Simulation summary

- the aqueous cleavage of the Ge-Si bond of GeH2(OH)-SiH3 (a cluster model of SiGe) by HF2⁻ with NH4⁺, 3 further explicit waters, etchant at 1 mol/L, its parts already together, direct path with no adduct: PBE0-D3(BJ)/SMD//B3LYP-D4 (remark: this method missed its lab check; the change with temperature is unreliable; ωB97M-V's barriers for Ge and SiGe are far above those from measured etch rates) log10 of the Eyring rate constant per bond (s⁻¹) at 80 °C and 1 M preassociated etchant -10.4
- O-deficient, C-doped monoclinic HfO2 (P21/c), 3.12% of anion sites holding C and 3.12% of O sites empty for charge neutrality, Hf32C2O60 supercell, cell shape and volume relaxed to zero stress: r2SCAN+rVV10 density ρ 10.040 g/cc, effective polar phonon wavenumber 350 1/cm
- wurtzite aluminium nitride (P63mc, hexagonal), pair made of a calcium-for-aluminum substitution and a zirconium-for-aluminum substitution (CaAl–ZrAl), charge -1, spin 1/2, about Cs symmetry, nucleus: Zr with 5 N at 2.07 to 2.73 Å, part of the defect and with the most spin: DD-PBE0 on HSE06 geometries (remark: not checked against measurements) quadrupole interaction constant eQV_zz/h for zirconium-91 -12.9 MHz
- IrCl₃(ads) → IrCl₂(ads) + Cl(ads) on Ir(111) at a Si precoverage of 7.8 nm⁻², 1.03 nm² cell: r2SCAN+rVV10//rev-vdW-DF2 (remark: the same calculation in rev-vdW-DF2 missed its lab check on clean surfaces' barriers; the surface itself rearranges; a pose with a barely broken bond is lower; an adsorbed state may be short-lived; it may split as it lands) energy barrier for the surface reaction from the adsorbed initial state 0.12 eV
- one N atom on free-standing monolayer h-BN with a divacancy, saddle-point configuration for penetration: HSE06-D3(BJ) on r2SCAN+rVV10 geometries (remark: bonds of the sheet break open; the top is no saddle, but the path's highest minimum; changing places with one of the sheet's atoms may be far easier) total spin magnetic moment 1 μ_B, maximum magnitude of an atomic moment opposed to the main moment, PAW-sphere integrated 0.57 μ_B, maximum atomic magnetic moment, absolute value integrated over the PAW sphere 0.62 μ_B, theoretical band gap at Γ for a periodic sheet of 70 atoms 2.15 eV
- interstitial carbon close to the interface of Al2O3 with the (0001) face of 4H-SiC, 3.1 Å from interface 1 on the amorphous Al2O3 side, Si face (0001) of 4H-SiC, q = +2: 1 Al + 2 O bonds, q = -4: 4 Al bonds: DFT-HSE06 (remark: one site in one model; includes a wider rearrangement of the stack; the defect moves or rebonds away from this site; its depth differs with its charge; this method missed its lab check; includes rebonding) ΔQ (0/-3) 25.4 amu^½ Å
- fifth intermediate in the aqueous cleavage of the Si-N bond of Si(NHSiH3)F2-NHSiH3 (a cluster model of silicon nitride) by two HF, 3 further explicit waters, etchant at 1 mol/L, its parts already together, associative path; at this point: adduct: ωB97M-V/SMD//B3LYP-D4 Si-N Wiberg bond order (bond to the leaving group) 0.47, net atomic charge of the silicon centre from intrinsic atomic orbitals 1.91 e, IAO partial charge of the leaving nitrogen atom -0.93 e, Wiberg bond index (WBI) for the new Si-O bond 0.54
- a-InGaZnO (In:Ga:Zn = 3:1:2), O atom (bonded to 2 In, 1 Ga and 1 Zn; 3.37 Å from the defect) at interstitial H (charge -1; as a hydroxyl; nearest metals Ga at 2.6 Å, In at 2.7 Å, In at 2.7 Å, Zn at 2.8 Å and Zn at 2.8 Å): DFT-r2SCAN (remark: not checked against measurements; a learned potential made the glass; metals trap two of the electrons, and in HSE06 such forms are almost never as stable as charge +1; includes a lasting rearrangement of the glass; without the cell's charged background, about 0.2 eV higher per unit of positive charge; with the core hole its sign may differ) O 1s XPS binding energy shift (initial-state approximation) referenced to the mean of all O sites in the defect-free film 0.73 eV, initial-state chemical shift of the O 1s XPS binding energy from the same atom's defect-free value -0.27 eV